ZnTe, (110) surface plane, film thickness 17.5 Å | SevenNet-l3i5 (machine-learned potential) | γ_surf 0.22 J/m^2 [experiment: surface energy = 0.56 J/m² ((110) face, fracture energy, fracture experiments)]
rutile WO2 (P42/mnm), (110) surface, 14.0 Å film | DFT (PBEsol) | γ_surf 1.72 J/m^2
Ga5P4Sb (I-4m2), (100) surface plane, film thickness 3.9 Å | DFT (PBEsol) | γ_surf 0.61 J/m^2
GaAlAsSb (P3m1), (11-20) surface plane, film thickness 6.3 Å | DFT (PBE) | γ_surf 0.49 J/m^2
corundum-type Ga2O3, (0001) surface plane, film thickness 4.5 Å | PBE+D3(BJ) (remark: doubtful: it includes the strain energy of another functional's geometry) | γ_surf 1.40 J/m^2
Al2Se3 (Cc), (010) surface plane, film thickness 10.0 Å | DFT (r2SCAN) | γ_surf 0.48 J/m^2
rutile VO2 (P4_2/mnm), (001) surface plane, film thickness 5.7 Å | RPBE (remark: doubtful: it includes the strain energy of another functional's geometry) | γ_surf 0.67 J/m^2
Hf3TiO8 (Immm), (010) surface, 10.1 Å film | optB88-vdW (remark: doubtful: it includes the strain energy of another functional's geometry) | γ_surf 1.39 J/m^2
L1₁-ordered PtCu, (11-20) surface plane, film thickness 9.5 Å | MACE-MPA-0 (machine-learned potential) | γ_surf 1.88 J/m^2
Pt2GeSi (Pmc2_1), (010) surface plane, film thickness 18.0 Å | DFT (LDA) (remark: doubtful: it includes the strain energy of another functional's geometry) | γ_surf 2.07 J/m^2
TaP4 (C2/c), (001) surface plane, film thickness 5.5 Å | DFT (PBE) (remark: doubtful: it includes the strain energy of another functional's geometry) | γ_surf 0.74 J/m^2
SiSe2 (I-42d), (110) surface plane, film thickness 10.0 Å | AM05 (remark: doubtful: it includes the strain energy of another functional's geometry) | γ_surf 0.46 J/m^2